When the (031) surface of ordered Sn₀.₇₅Ge₀.₂₅O₂ in No. 71 is calculated with r2SCAN (remark: may be polar), the surface energy per unit area is 1.5 J m⁻².
When the (011̄1) surface of Cd₃Sc₉O₂ in No. 164 is calculated with r2SCAN, the surface energy per unit area is 1.3 J m⁻².
When the (110) surface of cubic zinc sulphide is calculated with r2SCAN, the surface energy per unit area is 0.6 J m⁻².
When the (101̄4) surface of Sb₃Se₂ in No. 166 is calculated with r²SCAN+rVV10, the surface energy per unit area is 0.3 J m⁻².
When the (100) surface of GaNi₂Y₄Ge₄ in No. 12 (ISPIN = 1) is calculated with r2SCAN, the surface energy per unit area is 1.2 J m⁻².
When the (110) surface of ordered CsIn₀.₅Al₀.₅F₃ in No. 225 is calculated with r2SCAN, the surface energy per unit area is 0.3 J m⁻².
When the (331) surface of full-Heusler SnMnCu₂ is calculated with r2SCAN, the surface energy per unit area is 1.0 J m⁻².
When the (121) surface of GaAg₂BSe₄ in No. 82 is calculated with r2SCAN, the surface energy per unit area is 0.4 J m⁻².
We ran r²SCAN+rVV10 on the (101) surface of InAgGeS₄ in No. 82 and found that its surface energy per unit area is 0.6 J m⁻².
We ran r2SCAN on the (021) surface of GaZn₃Li in No. 63 and found that its surface energy per unit area is 0.8 J m⁻².
We ran r²SCAN+rVV10 on the (101) surface of CdBa₂Te₃ in No. 62 and found that its surface energy per unit area is 0.5 J m⁻².
When the (103) surface of AuMoTi₂ in No. 123 is calculated with r2SCAN, the surface energy per unit area is 2.2 J m⁻².